First-principles data

amorphous InGaZnO4, Ga atom (bonded to 5 O; 2.50 Å from the defect) at an O vacancy holding two H (charge +2; as one H on metal and a hydroxyl; the missing O was bonded to 2 In and 1 Ga; nearest metals Ga at 1.8 Å, In at 2.1 Å, In at 3.0 Å, Ga at 3.7 Å and Ga at 3.7 Å) by LAK on r2SCAN geometries (remark: such values missed their lab check; a learned potential made the glass) → quadrupole coupling C_Q of ⁷¹Ga -3.3 MHz